## isolated neutral Ne–Mg atom pair, lowest state found, referenced to the free atoms
scalar-relativistic PBE0 results
remark: not checked against measurements
interaction energy (0.1 Å apart): 9080.4 eV
interaction energy (0.125 Å apart): 6377.2 eV
interaction energy (0.15 Å apart): 4717.7 eV
interaction energy (0.2 Å apart): 2850.2 eV
interaction energy (0.25 Å apart): 1839.6 eV
interaction energy (0.3 Å apart): 1225.2 eV

## N2_ad → 2 N_ad on Ru(0001) with a preadsorbed F layer of 11.8 atoms nm⁻², in-plane cell area 1.02 nm²
harmonic transition-state theory on RPBE//rev-vdW-DF2 results
remark: the reactant is unbound in this method, so this means little
log10 of the forward rate constant in s⁻¹ (200 °C): -31.8
log10 of the forward rate constant in s⁻¹ (300 °C): -24.2
log10 of the forward rate constant in s⁻¹ (400 °C): -18.9